crystal, symmetry, method, R at λ = 450 nm [%], R at λ = 550 nm [%], R at λ = 633 nm [%], R at λ = 650 nm [%]
In₄MgSr, Immm, r2SCAN, 70, 68, 69, 68
ZnCo4S8, F-43m, r2SCAN, 43, 41, 38, 38
Rh₄Ru, I4/m, r2SCAN, 77, 81, 81, 82
In₁₂YLa₃, P4/mmm, r2SCAN, 69, 74, 74, 74